First-principles data

According to rVV10, Be2H3BO5 (P1, triclinic) has an effective mass of electrons of 0.53 m₀.
According to DFT-r2SCAN, calcium triphosphide (C2/m, monoclinic) has a D(E) averaged from about 0.2 eV below to about 0.2 eV above E_F of 0.032 states/eV per atom.
At the DFT-PBEsol level, the (110) face of CaY2Cu intermetallic (P4/mmm, tetragonal) (d_slab = 9.9 Å) shows a D(E) averaged from about 0.2 eV below to about 0.2 eV above E_F of 1.180 states/eV per atom.
According to DFT-HSE06, the (101) face of Zr5AlPb2 intermetallic (I4/mcm, tetragonal) (d_slab = 9.9 Å) has a calculated E_g of 0.0 eV.